Calculated properties

[r2SCAN] cubic KLi₂SrH₆ in Fm3̄m: volume = 11 Å³ per atom
[r2SCAN] cubic KPb₃ in Pm3̄m: calculated electronic band gap = 0.0 eV